First-principles data

Task: estimate the LAK on r2SCAN geometries result for an O atom (bonded to 2 Ga and 1 Zn; 1.89 Å from the defect) at interstitial H (charge -1; as a hydroxyl; nearest metals Zn at 2.4 Å, Ga at 2.4 Å, Ga at 2.6 Å, Ga at 2.8 Å and Zn at 3.1 Å) in amorphous In-Ga-Zn oxide (In:Ga:Zn = 1:3:6) (remark: such values missed their lab check; a learned potential made the glass; metals trap two of the electrons, and in HSE06 such forms are almost never as stable as charge +1; the sign means little, as η is near 1).
Answer: quadrupole coupling C_Q of ¹⁷O -3.75 MHz

Q: What does HSE06 on r2SCAN geometries give for an O atom (bonded to 2 Ga and 1 Zn; 3.15 Å from the defect) at an O vacancy with one H 3.5 Å away (charge -1; as H on metal; the missing O was bonded to 1 In and 3 Zn; the metals nearest to the vacant site are In at 1.6 Å, In at 1.8 Å, Zn at 2.0 Å, Zn at 3.6 Å and In at 3.9 Å) in a-InGaZnO4 (cooling rate 270 K/ps) (remark: such values missed their lab check; a learned potential made the glass; metals trap two of the electrons, and in HSE06 such forms are almost never as stable as charge +1; includes a lasting rearrangement of the glass)?
A: The quadrupole coupling C_Q of ¹⁷O is 5.79 MHz.